Simulation summary

| Crystal | Symmetry | Case | Theory | Remark | Result |
|---|---|---|---|---|---|
| crystal of GaSb grown at anion share 0.7 and a temperature of 700 °C, with zinc doping of 10^18.55 per cm³ | - | - | VASP (PBEsol with hybrid band edges) | - | log₁₀ of the hole density in cm⁻³ 18.65; log10 of the compensating charge density in cm⁻³ 15.51; chemical-potential supersaturation -0.817 eV |
| CaPdSi3(1 0 0) surface | I4mm | - | DFT-r2SCAN | - | work function Φ 3.98 eV |
| LiBaIn2I5 | Cmc21 | interstitial hydrogen | the study of a defect (r2SCAN+rVV10, against HSE06's band edges) | - | mid-gap defect formation energy in the most favourable chemical-potential limit 1.69 eV; formation energy of interstitial H⁺ with the Fermi level at the valence band maximum 0.43 eV |
| Cu(111) surface at a temperature of 400 °C and a pressure of 100 Pa | - | - | RPBE | counted from water less hydrogen | ΔE(O*) 1.04 eV |